## Cu3Ga2Hf2Ni (11-20) (space group P3m1), 10.3 Å thick film
HSE results
work function: 4.6 eV

## Fe2Co2Al7 (space group C2/m), (100) surface, 8.9 Å film
HSE03 results
remark: doubtful: it includes the strain energy of another functional's geometry
surface energy: 1.9 J/m2

## Cd2HgS2Se (space group Imm2)
GGA-PBEsol results
calculated gap between filled and empty levels: 0.193 eV

## YScAgCu (space group P4mm)
PET-OMat-S (machine-learned potential) results
remark: without LO-TO splitting
highest zone-center phonon frequency: 192 cm-1

## I2O4Pb3Te (0 1 0) (space group Amm2), 8.6 Å thick film
HISS+SOC results
remark: doubtful: it includes the strain energy of another functional's geometry
surface energy: 0.4 J/m2

## chalcopyrite lithium gallium telluride
GGA-PBEsol results
mean electronic relative permittivity: 7.578
long-wavelength refractive index (mean over directions): 2.753

## Cu2Pt, (001) film, ~11 Å thick, outermost Cu replaced by Ni
GGA-PBEsol results
work function: 5.5 eV

## As2BaMnO8 (space group C2/m)
r²SCAN results
remark: not the ground state
formation energy: -1.9 eV/atom